Simulation summary

When an In atom (bonded to 6 O; 3.99 Å from the defect) at an O vacancy holding two H (charge 0; as two H on metals; the missing O was bonded to 3 In and 1 Zn; nearest metals In at 2.1 Å, In at 2.3 Å, Zn at 2.3 Å, In at 2.4 Å and Zn at 2.9 Å) in InGaZnO$_{4}$ in the amorphous state is calculated with r²SCAN (remark: not checked against measurements; a learned potential made the glass; includes a lasting rearrangement of the glass; with the core hole its sign may differ), the initial-state In 1s binding-energy shift (relative to its element's mean in the defect-free film) is 0.25 eV and the initial-state In 1s binding-energy shift (relative to the same atom without the defect) is 0.11 eV.

When the point defect V$_{\mathrm{Zr}}$ in orthorhombic zirconium monosilicide [Cmcm] is calculated with r2SCAN + defect scattering theory (remark: not checked against measurements), the residual resistivity in the dilute limit (averaged over directions) is 55.1 μΩ cm per at.%, the residual resistivity in the dilute limit (along a) is 65.1 μΩ cm per at.%, the residual resistivity in the dilute limit (along b) is 58.6 μΩ cm per at.% and the residual resistivity in the dilute limit (along c) is 41.8 μΩ cm per at.%.

We ran GGA-PBEsol on the non-polar Pbcn phase of HfO$_{2}$ with 6.25% of the cations replaced by Si (epitaxially strained to the (001) plane of the polar phase at -3% biaxial strain, in its own lowest-energy orientation, single Hf$_{30}$Si$_{2}$O$_{64}$ SQS) (remark: not checked against measurements) and found that its energy relative to the polar Pca21 film is -40.1 meV per formula unit.

When the gas-phase dissociative electron attachment e⁻ + MoF(NH2) → MoF⁻ + NH2 is calculated with r2SCAN-D4//ωB97X-D3(BJ) (remark: not checked against measurements; a ground state's spin is unsure), the thermochemical threshold energy at 0 K is 2.76 eV.

When H2 adsorbed on OH-terminated amorphous HfO$_{2}$ (6.7 groups/nm²) bearing Ru(dmbd)(CO)$_{2}$* formed from Ru(dmbd)(CO)$_{3}$ by CO elimination (slab cell with a surface area of 1.19 nm²) is calculated with rev-vdW-DF2//r2SCAN+rVV10 (remark: not checked against measurements; one patch of a glass that a learned potential made; the precursor's own reaction is doubtful), the molecular adsorption energy (negative if bound) is -0.07 eV.

When a B1-MgO/B1-BeO (111) superlattice (sublayers of 3 and 1 cation planes, respectively, stress-free C2/m structure) is calculated with HSE06 on r2SCAN+rVV10 geometries (remark: not checked against measurements; the rock-salt cell is probably only metastable), the theoretical band gap is 6.55 eV.

We ran optB88-vdW//rev-vdW-DF2 on CH$_{2}$CHCHNC adsorbate on Ni-terminated δ-Ni$_{2}$Si(100) (lattice axes b < a < c) (remark: the same calculation in rev-vdW-DF2 missed its lab check) and found that its formation energy (against CH4(g), NH3(g) and H2(g)) is 4.78 eV.

When one fluorine atom introduced into the amorphous TiN structure (ensemble average over cells, strongest binding site half occupied when equilibrated with ideal F$_{2}$ gas) is calculated with PBEsol on rescaled r2SCAN geometries (remark: not checked against measurements; a cell of the glass isn't fully settled; a most stable site has a host atom moved to another place, and a lower one may have been missed; a learned potential made the glass), the log10 of the gas pressure in bar (25 °C) is -131.1, the log10 of the gas pressure in bar (100 °C) is -103.0 and the log10 of the gas pressure in bar (400 °C) is -53.5.